DFT results

With DFT (r2SCAN), we obtain for an extra O atom in amorphous Ti35Al15N50 (in one cell, at the most stable site, with nearby atoms Al 1.76, Ti 1.93, Al 2.00 Å away) (remark: a most stable site has a host atom moved to another place, and a lower one may have been missed; a learned potential made the glass) a vibrational frequency of O in the fixed host (lowest of three modes) of 352 cm⁻¹, a vibrational frequency of O in the fixed host (middle of three modes) of 374 cm⁻¹ and a vibrational frequency of O in the fixed host (highest of three modes) of 678 cm⁻¹.
With transition-state theory on RPBE//r2SCAN+rVV10, we obtain for the etch step (*Si)2(*SiCl)SiCl + Cl(g) → (*Si)(*SiCl)SiCl2 + *Si• (Cl• breaking the Si-Si back bond; biaxially strained by +2%) on Si(100)(2×1)-Cl, one Cl atop each dimer atom (1.23 nm² supercell) (remark: r2SCAN+rVV10 missed its lab check on barriers; a barrierless path may exist; semilocal DFT tends to lower or remove radicals' barriers; the saddle may be that of another motion; without the halogen atom's spin-orbit coupling) a log10 of the rate of crossing the barrier in s⁻¹ (from the gas at 1 Torr, per free site, 25 °C) of 2.5, a log10 of the rate of crossing the barrier in s⁻¹ (from the gas at 1 Torr, per free site, 250 °C) of 3.1 and a log10 of the rate of crossing the barrier in s⁻¹ (from the gas at 1 Torr, per free site, 600 °C) of 3.5.